Computed values

We ran r²SCAN on the O2 interstitial in amorphous InGaZnO4 with a low mass density of 5.53 g cm⁻³ (site bordering a void, geometry at charge 0: spin-triplet O2, both O atoms without metal bonds) (remark: a learned potential made the glass; not checked against measurements, and a related check on crystals missed; one site in one model; includes a lasting rearrangement of the glass) and found that its E_CBM - E(0/2-) is 0.33 eV and its E_CBM - E(-/2-) is 0.38 eV. When tris(acetylacetonato)ruthenium adsorbed on a full inhibitor layer of acetic acid (bound by AcOH + OH* → C2H3O2* + H2O; 0.7 per nm²) on SiOCH, modeled as methylated amorphous SiO2 with 2.8 Si-CH3 and 1.4 OH per nm² (supercell area of 1.45 nm²) is calculated with r2SCAN+rVV10 (remark: not checked against measurements; crowded by its periodic images; one patch of a glass that a learned potential made; the slab may have a lower form), the molecular adsorption energy (negative if bound) is -1.03 eV. We ran GGA-PBEsol on B4 GaN with 4.17% cation deficiency and 4.17% nitrogen deficiency in the form of charge-compensating vacancies (Ga46N46 supercell, cell shape and volume relaxed to zero stress) (remark: the same calculation in HSE06 missed its lab check) and found that its computed E_gap (counting any defect levels) is 0.64 eV. We ran r2SCAN+rVV10//rev-vdW-DF2 on the elementary step CH3C(CH2)CH3* + * → CH3C(CH2)CH2* + H* on Mo3Si(110) with Si termination (remark: the same calculation in rev-vdW-DF2 missed its lab check) and found that its activation energy from the adsorbed reactant is 0.62 eV and its E_TS − E(gas-phase reactant) is -0.03 eV. We ran scalar-relativistic r2SCAN on the isolated neutral Ar–Zr diatomic system (different orbitals for different spins, lowest state found) and found that its net number of unpaired electrons at 2.4 Å is 4, its net number of unpaired electrons at 2.6 Å is 4, its net number of unpaired electrons at 2.8 Å is 4 and its net number of unpaired electrons at 3 Å is 4. We ran transition-state theory on optB88-vdW//r2SCAN+rVV10 (no better than guessing on published processes) on the initial uptake of MoCl5 after the inhibitor 1-hexyne (100 Pa; a layer with a one-molecule gap in each cell wherever it stays) on bare TiN(100) versus amorphous SiO2 with 4.1 OH per nm² (precursor at 10 Pa) (remark: r2SCAN+rVV10 missed its lab check on sticking probabilities; first steps on ideal surfaces, not a film's selectivity; one patch of a glass that a learned potential made; the slab has a lower form; this approach missed its lab check on selectivity; uptake on SiO2 may be too low; uptake on TiN(100) is rough) and found that its log₁₀(r(TiN(100))/r(SiO2)), T = 250 °C is 0.0, its log₁₀(r(TiN(100))/r(SiO2)), T = 400 °C is 0.4 and its log₁₀(r(TiN(100))/r(SiO2)), T = 550 °C is 1.0. We ran DD-PBE0 on Cl occupying the oxygen site in amorphous 5:1:3 In-Ga-Zn oxide (original O-site coordination: Ga, Zn and In at 1.79, 1.88 and 2.10 Å, respectively) (remark: a learned potential made the glass; not checked against measurements; one site in one model) and found that its energy of reaction of ½Cl2 with the oxygen vacancy of charge 0 to give a filled site of charge +1 (Fermi level at the bottom of the conduction band, negative if energetically favourable) is -0.99 eV and its energy of reaction of ½Cl2 with the oxygen vacancy of charge +2 to give a filled site of charge +1 (Fermi level at the bottom of the conduction band, negative if energetically favourable) is -0.94 eV. When the elementary step Al(CH3)* + * → Al* + CH3* on IrAl(110) (Al/Ir termination) is calculated with optB88-vdW//rev-vdW-DF2 (remark: this method puts whole depositions too far uphill), the ΔE_rxn (species adsorbed separately) is 0.87 eV. When Ge on Al's site next to interstitial O in alpha-Al2O3 (R-3c) (charge -1, atom: Al with 7 O at 1.85 to 2.20 Å, 2.1 Å from the defect) is calculated with HSE06 ΔSCF on r2SCAN geometries (remark: such values missed their lab check, which had only other elements), the Al 2p XPS chemical shift relative to the defect-free host is -0.05 eV. We ran HSE06//r2SCAN+rVV10 on an H-decorated MoS2 single layer, 5.7 H adatoms per nm² (cell area 1.40 nm²) (remark: this coverage is unstable against its neighbours, or a lower structure was missed) and found that its highest occupied state of the slab relative to the vacuum level is -4.47 eV and its conduction band minimum of the slab relative to vacuum is -3.81 eV. When the gas-phase dissociation SnCl4(OH2) → SnCl4 + H2O is calculated with PBE0-D3(BJ)//ωB97X-D3(BJ) (remark: not checked against measurements), the bond dissociation energy at 0 K is 0.25 eV. When the gas-phase reaction GaH2(OMe) → GaH + MeOH is calculated with CCSD(T)//PBE0-D3(BJ) (remark: not checked against measurements), the single-step enthalpy barrier at 298 K is 233.5 kJ mol⁻¹.